[PET-MAD-S 1.6 (machine-learned potential)] Bi6Te6Se2S, sheet (remark: doubtful: the cell and its end members may not have kept one structure): energy of mixing from Bi2Te2Se and Bi2Te2S as such sheets = 1.918 meV/atom
[PET-MAD-S 1.6 (machine-learned potential)] Bi6Te6SeS2, sheet (remark: doubtful: the cell and its end members may not have kept one structure): energy of mixing from Bi2Te2Se and Bi2Te2S as such sheets = 1.964 meV/atom